Crystal & System & Method & Result \\
\hline
gaseous C3H6 & name: propene & ωB97X-D3(BJ) & Hirshfeld charge on the CH2 group -0.02 e; Hirshfeld charge on the CH group -0.02 e; Hirshfeld charge on the CH3 group 0.04 e \\
gaseous CH2SiMe3⁻ & singlet, anion of: trimethylsilylmethyl radical & ωB97X-D3(BJ) & Hirshfeld charge on the CH2 group -0.61 e; Hirshfeld charge on the Si atom 0.25 e; least positive Hirshfeld charge on one CH3 group -0.23 e; most positive Hirshfeld charge on one CH3 group -0.20 e \\